Simulation summary

bare NiSi(010) slab cut from the Pnma cell with b as its shortest edge, reaction C4H9S* → C4H8 + SH* at a full inhibitor layer of butanethiol (bound by BuSH → C4H9S* + H*; 4.4 per nm²), 1.13 nm² cell
functional: r2SCAN+rVV10
remark: the slab has a lower form
d(H–S) of the new bond in the product: 1.38 Å